According to r2SCAN molecular dynamics, the Al recoil in aluminium arsenide (AlAs) [F-43m, no. 216] (single 22.6 eV recoil along [-1 -0.72 0.65] in a 144-atom cell at 0 K, 4-fold As coordination, launched 11° from the vector to a bonded neighbour, initial line of flight passing 0.5 Å from the As atom 2.4 Å ahead) has an E_pot(t = 405.6 fs) − E_pot(perfect crystal) of 14.12 eV, an E_pot(t = 611.2 fs) − E_pot(perfect crystal) of 13.10 eV and an E_pot(t = 913.08 fs) − E_pot(perfect crystal) of 11.70 eV. According to RPBE on r2SCAN geometries, the Si recoil in disilicon dinitride oxide (Si2N2O) (sinoite structure, axes c < b < a, bonded to 3 N and 1 O, 200-atom cell at 0 K, recoil about 3° off [001] and 12° from pointing at a bonded neighbour, passing 0.2 Å from the Si atom 4.8 Å ahead, single trajectory at 22.6 eV) (remark: not checked against measurements) has a trajectory's peak potential energy above that of the defect-free crystal of 15.10 eV. According to PBEsol on r2SCAN geometries, the Te recoil in diantimony tritelluride (Sb2Te3) (tetradymite structure, 3-fold coordinated by Sb, 140-atom supercell at 0 K, r2SCAN+rVV10 lattice constants, recoil ~3° from [11-20] and 42° from a bond direction, impact parameter 0.2 Å with the Te atom 4.3 Å ahead, single trajectory at 8.29 eV recoil energy) (remark: not checked against measurements) has a trajectory's peak potential energy above that of the defect-free crystal of 5.42 eV.